Q: What does HSE06 with spin–orbit coupling give for Cu2HgSiSe4 (I-42m)?
A: The σ/τ (undoped, 600 K) is 0.00069 ×10¹⁸ per Ω m s and the σ/τ (undoped, 900 K) is 0.024 ×10¹⁸ per Ω m s.

Task: estimate the HSE06 with spin–orbit coupling result for Sr2Cu2ZnO2Se2 (I4/mmm).
Answer: σ/τ (undoped, 900 K) 5.4e-05 ×10¹⁸ per Ω m s

Q: What does HSE06 with spin–orbit coupling give for SrInAlTe4 (P4/nbm, tetragonal)?
A: The σ_a/τ (undoped, 600 K) is 1.9e-05 ×10¹⁸ per Ω m s and the conductivity-to-relaxation-time ratio (undoped, c direction, 600 K) is 4.3e-05 ×10¹⁸ per Ω m s.

Task: estimate the r²SCAN with spin–orbit coupling result for Ba5In4Te4S7 (Imm2).
Answer: ratio of b-axis electrical conductivity to relaxation time at 900 K without doping 6.6e-05 ×10¹⁸ per Ω m s

Q: What does r²SCAN with spin–orbit coupling give for La2AlN3 (C2/c)?
A: The σ/τ (undoped, 900 K) is 4e-05 ×10¹⁸ per Ω m s.

Task: estimate the r²SCAN with spin–orbit coupling result for SnGe4Te4Se (R3m) (remark: The undoped crystal's own electrons and holes change the coefficient by 10 μV/K or more up to 10¹⁸ per cm³ at 600 K and up to 10¹⁹ at 900 K, and the second set's often at heavier doping and lower temperature too. Those values hang on the gap, and on giving electrons and holes the same relaxation time. r2SCAN usually makes a gap too narrow. HSE06 gives these bands a gap of 0.61 eV).
Answer: conductivity-to-relaxation-time ratio (undoped, c direction, 300 K) 0.00055 ×10¹⁸ per Ω m s, conductivity-to-relaxation-time ratio (undoped, c direction, 600 K) 0.14 ×10¹⁸ per Ω m s and conductivity-to-relaxation-time ratio (undoped, c direction, 900 K) 1.1 ×10¹⁸ per Ω m s

Q: What does HSE06 with spin–orbit coupling give for Bi3In5S12 (C2/m, monoclinic)?
A: The undoped conductivity-to-relaxation-time ratio in the third most conductive principal direction at 900 K is 9.2e-06 ×10¹⁸ per Ω m s.

Q: What does HSE06 with spin–orbit coupling give for MgMoN2 (P63/mmc)?
A: The σ/τ (undoped, 600 K) is 5.9e-05 ×10¹⁸ per Ω m s.